DFT results

Calculations on Mg2ZnS3 (Cmc21, no. 36) with r2SCAN+rVV10 yield a net magnetization of 0.0 μB per atom. Calculations on InNb3O9 (P21, no. 4) with r2SCAN meta-GGA yield a net magnetization of 0.0 μB per atom. With r2SCAN meta-GGA, we obtain for Mg3Rh3Bi (R-3m, no. 166) a net magnetization of 0.0 μB per atom. Calculations on NbVO4 (Pbcn, no. 60) with HSE06 hybrid DFT yield a net magnetization of 0.2 μB per atom. Calculations on Co2WAl (Fm-3m, no. 225) with r2SCAN meta-GGA yield a net magnetization of 0.7 μB per atom. Calculations on Cs2TeS4 (C2/m, no. 12) with r2SCAN+rVV10 yield a net magnetization of 0.0 μB per atom. Calculations on Li5Cu6(P2O7)4 (P-1, no. 2) with r2SCAN+U (remark: the magnetic order is undecided) yield a net magnetization of 0.1 μB per atom. With r2SCAN+rVV10, we obtain for seleninyl fluoride (Pca21, no. 29) a net magnetization of 0.0 μB per atom. Calculations on orthorhombic triiron boride with r2SCAN meta-GGA yield a net magnetization of 1.8 μB per atom. Calculations on ZrTiCr4 (P-3m1) with DFT (PBEsol) yield a net magnetization of 0.0 μB per atom. With r2SCAN meta-GGA, we obtain for Ti3H2 (Immm, no. 71) a net magnetization of 0.0 μB per atom. With r2SCAN meta-GGA, we obtain for KLi2BO3 (Pnma) a net magnetization of 0.0 μB per atom. Calculations on Cs2K5O2Br3 (I4/mmm, no. 139) with r2SCAN+rVV10 yield a net magnetization of 0.0 μB per atom. Calculations on Mg5O4(OH)2 (P-3m1) with r2SCAN+rVV10 yield a net magnetization of 0.0 μB per atom. Calculations on rhombohedral antimony(III) telluride (R-3m, no. 166) with rev-vdW-DF2 yield a net magnetization of 0.0 μB per atom. Calculations on Si2H2S3 (P-421c, no. 114) with r2SCAN+D4 yield a net magnetization of 0.0 μB per atom. Calculations on L21 Ni2MnIn with r2SCAN meta-GGA yield a net magnetization of 1.2 μB per atom. In experiments on it, the saturation moment per atom is 1.1 μB. With r2SCAN+U, we obtain for GeV3O9 (P-1, no. 2) a net magnetization of 0.0 μB per atom. With r2SCAN meta-GGA, we obtain for Tm6IO12 (R-3, no. 148) (remark: 4f moments left out; the magnetic order is undecided) a net magnetization of 0.1 μB per atom. Calculations on NaScTe2 (R-3m) with r2SCAN meta-GGA yield a net magnetization of 0.0 μB per atom. With r2SCAN meta-GGA, we obtain for Ca2Pd3Cu (R-3m, no. 166) a net magnetization of 0.0 μB per atom. Calculations on Hf2CoIn (Fm-3m, no. 225) with r2SCAN meta-GGA yield a net magnetization of 0.0 μB per atom. Calculations on Ti3ZnO (Cmcm, no. 63) with r2SCAN meta-GGA yield a net magnetization of 0.0 μB per atom. Calculations on Pd3Cu5 (Im-3m, no. 229) with r2SCAN meta-GGA yield a net magnetization of 0.0 μB per atom.